Computed values

compound, symmetry, system, functional, remark, result
Ba₄IrO₆ (barium iridium oxide), No. 167, -, DFT-HSE06, -, computed electronic band gap 1.5 eV
Ag18MnN6Se5O18, P1, -, DFT-r2SCAN, -, theoretical density 6.50 g/cc; decomposition energy (negative if stable) 347 meV/atom; E_coh per atom 3.21 eV per atom
BaYb2O4, Pnma, -, DFT-r2SCAN, -, elastic shear modulus 66 GPa; Young's modulus E 170 GPa
chalcopyrite cadmium germanium phosphide (100) surface, -, -, r2SCAN+rVV10, -, surface energy σ 1.0 J/m²
chalcopyrite cadmium tin phosphide, -, -, derived from a search for surface states (r2SCAN), may differ on a face or cut of like energy, fraction of the bulk semilocal band gap retained at the surface 100 %
TlIn₅Se₇ (thallium indium selenide), No. 11, (102) slab, r2SCAN+rVV10, -, surface energy σ 0.4 J/m²
Pt-Cu-Al compound PtCuAl₄, No. 123, -, DFT-r2SCAN, -, theoretical density 6.15 g/cc; decomposition energy (negative if stable) 4 meV/atom; E_coh per atom 4.58 eV per atom; density of states at the Fermi level 0.35 per eV per atom
Ta-W compound Ta₆W, No. 148, (145̄0) slab, r2SCAN+rVV10, -, WF 4.9 eV